First-principles data

amorphous InGaZnO4 (cooled at 3 K/ps), In atom (bonded to 5 O; 3.61 Å from the defect) at an O vacancy holding one H (charge -1; as H on metal; the missing O was bonded to 1 In, 1 Ga and 1 Zn; nearest metals In at 1.7 Å, Ga at 1.8 Å, Zn at 2.1 Å, Zn at 2.8 Å and Ga at 3.1 Å)
functional: LAK on r2SCAN geometries
remark: such values missed their lab check, which had only other elements; a learned potential made the glass; metals trap two of the electrons, and in HSE06 such forms are almost never as stable as charge +1
¹¹⁵In quadrupolar coupling constant C_Q: 411 MHz